Computed values

HSE06 ΔSCF run on Al2O3/SiO2/Si(001), O atom (bonded to 1 Si at 1.65 Å and 2 Al at 1.79 to 2.00 Å; 0.1 Å into the amorphous Al2O3 from the SiO2/Al2O3 interface nearest the channel's upper face) in a stack (remark: atoms' shifts narrowly missed their lab check; one small model of the interface; includes this model's interface dipole) finished: O 1s core-electron binding-energy shift ΔE_b against the interior average of the amorphous SiO2 on the top face of the channel = 0.51 eV
ωB97M-V//ωB97X-D3(BJ) run on gas-phase negative ion formation via e⁻ + MoO2(OH) → MoO(OH) + O⁻ (remark: not checked against measurements) finished: 0 K thermochemical limit for the reaction = 4.68 eV
PBEsol on rescaled r2SCAN geometries run on rhodium aluminide (space group #221), isolated [100] nanowire with a diameter of 0.82 nm, made, longitudinal transport at 300 K, one 12-atom Al6Rh6 unit per period (remark: not checked against measurements) finished: conductance in the ballistic limit = 5.95 G₀, conductance per unit cross-section in the ballistic limit = 0.870 ×10¹⁵ S/m², (G_bal/A)/(G_bal/A)_bulk = 1.80, conductivity normalised by its bulk value at the same constant τ = 1.43
HSE06 run on interstitial O in amorphous In-Ga-Zn-O with an In:Ga:Zn atomic ratio of 1:4:1, site whose relaxed q = 0 state is a peroxy group, bonds in Å: first O to Ga 1.92 and 1.95, second O to Zn 2.07 and In 2.25 (remark: a learned potential made the glass; not checked against measurements, and a related check on crystals missed; one site in one model) finished: ε(0/-2) − E_v = 1.83 eV